Simulation summary

Calculations on orthorhombic Cd<sub>3</sub>STe<sub>2</sub> (Imm2) (-3% biaxial strain parallel to (001)) with PBEsol+D4+SOC (remark: without LO-TO splitting) yield a highest Γ-point phonon frequency of 276 cm⁻¹.
With DFT (PBEsol), we obtain for orthorhombic Ra<sub>2</sub>SrS<sub>3</sub> (Immm) (remark: without LO-TO splitting) a highest Γ-point phonon frequency of 210 cm⁻¹.
Calculations on Co2AlGe2 (P-3m1) (+2% biaxial strain in the (0001) plane) with DFT (PBEsol) (remark: without LO-TO splitting) yield a highest Γ-point phonon frequency of 332 cm⁻¹.
With DFT (PBEsol), we obtain for tetragonal InGaAl2P4 (No. 115) (remark: without LO-TO splitting) a highest Γ-point phonon frequency of 452 cm⁻¹.